Calculated properties

HfMn4Sn [No. 216] was studied in DFT-r2SCAN, where its permittivity at 633 nm (ε1) equals 0.26 and its permittivity at 633 nm (ε2) equals 27.
AsO5Te [No. 15] was studied in DFT-r2SCAN, where its permittivity at 633 nm (ε1) equals 2.8 and its permittivity at 633 nm (ε2) equals 0.55.
Within DFT-r2SCAN, Al7Cu5Zr [No. 44] is found to have a permittivity at 633 nm (ε1) of 4.8 and a permittivity at 633 nm (ε2) of 29.
Within DFT-r2SCAN, Ge3MoNb4 [No. 140] is found to have a permittivity at 633 nm (ε1) of 1.4 and a permittivity at 633 nm (ε2) of 27.
Within DFT-r2SCAN, Sc2PdZn6 [C2/m] is found to have a permittivity at 633 nm (ε1) of -6.5 and a permittivity at 633 nm (ε2) of 16.
CTe5Zr4 [No. 12] was studied in r2SCAN+rVV10, where its permittivity at 633 nm (ε1) equals 9.5 and its permittivity at 633 nm (ε2) equals 9.9.
InLa3Rh8 [No. 160] was studied in DFT-r2SCAN, where its permittivity at 633 nm (ε1) equals -8.2 and its permittivity at 633 nm (ε2) equals 27.
CuNb2S4 [No. 156] was studied in r2SCAN+rVV10, where its permittivity at 633 nm (ε1) equals 15 and its permittivity at 633 nm (ε2) equals 6.6.
MgAg9Ga2 [P4/mmm] was studied in DFT-r2SCAN, where its permittivity at 633 nm (ε1) equals -20 and its permittivity at 633 nm (ε2) equals 4.0.
ordered Ta0.5Nb0.5S2 [No. 187] was studied in r2SCAN+rVV10, where its permittivity at 633 nm (ε1) equals 9.4 and its permittivity at 633 nm (ε2) equals 4.5.
Within DFT-r2SCAN, Pt2Sr3Zn9 [No. 71] is found to have a permittivity at 633 nm (ε1) of -12 and a permittivity at 633 nm (ε2) of 14.
PdPtZn [No. 8] was studied in DFT-r2SCAN, where its permittivity at 633 nm (ε1) equals -8.7 and its permittivity at 633 nm (ε2) equals 19.
HfRuPtAl [I-4m2] was studied in DFT-r2SCAN, where its permittivity at 633 nm (ε1) equals 14 and its permittivity at 633 nm (ε2) equals 18.
N6Sc3Ti2Zr [No. 12] was studied in DFT-r2SCAN, where its permittivity at 633 nm (ε1) equals -1.2 and its permittivity at 633 nm (ε2) equals 2.1.
AlNbTi [No. 194] was studied in DFT-r2SCAN, where its permittivity at 633 nm (ε1) equals -0.18 and its permittivity at 633 nm (ε2) equals 26.
Within DFT-r2SCAN, CuNi2Zn3 [No. 123] is found to have a permittivity at 633 nm (ε1) of -10 and a permittivity at 633 nm (ε2) of 11.